Calculated properties

| Formula | Symmetry | Case | Method | Remark | Result |
|---|---|---|---|---|---|
| Cs2CuNiCl6 | P-3m1, trigonal | on the lattice of Rb2CuNiCl6 | r2SCAN | - | density of states within about 0.2 eV of the Fermi energy 0.490 states/eV per atom; largest single-site spin moment (m_max) 1.574 Bohr magnetons |
| A15 Nb3Pt | - | -2% biaxial strain in the (110) plane | PBEsol | - | density of states within about 0.2 eV of the Fermi energy 1.200 states/eV per atom; total energy per atom referenced to zero strain 14.82 meV per atom; half-trace of the in-plane stress tensor (compression negative) -7.338 GPa |
| Zr2VSb | P4/mmm, tetragonal | - | optB88-vdW | - | density of states within about 0.2 eV of the Fermi energy 0.789 states/eV per atom; mean Fermi speed 3.015 10⁵ m/s |
| MnFe7 | I4/mmm | +1.8% shear strain between [100] and [001] | PBEsol | - | density of states within about 0.2 eV of the Fermi energy 0.987 states/eV per atom; DOS spin polarization near E_F 43.14 %; largest single-site spin moment (m_max) 2.253 Bohr magnetons; total energy per atom referenced to zero strain 1.555 meV per atom; shearing stress (τ) 2.631 GPa |
| YbRu3B2 | P6/mmm, hexagonal | - | PBEsol | doubtful: two programs disagree under PBEsol | density of states within about 0.2 eV of the Fermi energy 1.708 states/eV per atom |
| TaCo2 | Fd-3m, cubic | at 3 GPa | r2SCAN | - | density of states within about 0.2 eV of the Fermi energy 0.771 states/eV per atom; DOS spin polarization near E_F 24.92 %; largest single-site spin moment (m_max) 1.486 Bohr magnetons |
| Pt3Ni | P4/mmm | +1.6% uniaxial strain along [001] | PBEsol+SOC | - | density of states within about 0.2 eV of the Fermi energy 1.534 states/eV per atom; largest single-site spin moment (m_max) 0.639 Bohr magnetons; max. abs. orbital moment on a single atom 0.047 Bohr magnetons |
| Au3SiTe4 | I-42m, tetragonal | - | r2SCAN | - | density of states within about 0.2 eV of the Fermi energy 0.469 states/eV per atom |
| Ti3Co3NiPtAl2 | Cm, monoclinic | -1.2% uniaxial strain along [010] | r2SCAN | - | density of states within about 0.2 eV of the Fermi energy 0.621 states/eV per atom; DOS spin polarization near E_F 7.57 %; largest single-site spin moment (m_max) 1.477 Bohr magnetons; total energy per atom referenced to zero strain 0.826 meV per atom; axial stress under uniaxial loading (tensile positive) -0.705 GPa |
| L12 TiPd3 | Pm-3m, cubic | -1% biaxial strain in the (111) plane | PBEsol | - | density of states within about 0.2 eV of the Fermi energy 0.538 states/eV per atom; mean Fermi speed 2.129 10⁵ m/s; total energy per atom referenced to zero strain 4.102 meV per atom; half-trace of the in-plane stress tensor (compression negative) -4.489 GPa |
| B2 PbSe | - | at 6 GPa | HSE06 | - | density of states within about 0.2 eV of the Fermi energy 0.266 states/eV per atom; mean Fermi speed 6.708 10⁵ m/s |
| Sc6AlSn | P4/mmm | +1.5% shear strain between [001] and [100] | HSE06 | - | density of states within about 0.2 eV of the Fermi energy 1.327 states/eV per atom; total energy per atom referenced to zero strain 0.730 meV per atom; shearing stress (τ) 0.702 GPa |
| Sc2NbSb | Ama2, orthorhombic | - | v2-sregTM | - | density of states within about 0.2 eV of the Fermi energy 1.049 states/eV per atom |
| Cu6In2BiSb | P-6m2 | - | rSCAN | doubtful: the k-mesh, or the interpolation on it, may be too coarse | density of states within about 0.2 eV of the Fermi energy 0.399 states/eV per atom |
| AuNiP | P4/nmm, tetragonal | - | TM | - | density of states within about 0.2 eV of the Fermi energy 0.690 states/eV per atom |
| ZrNb2Ti3Ge2Si | Amm2, orthorhombic | -2.4% biaxial strain in the (010) plane | rMS-RPBEl | - | density of states within about 0.2 eV of the Fermi energy 0.358 states/eV per atom |